Simulation summary

| formula | symmetry | functional | calculated energy gap [eV] |
|---|---|---|---|
| Nb5Pt | Cmmm, #65 | PBEsol+DMFT | 0.00 |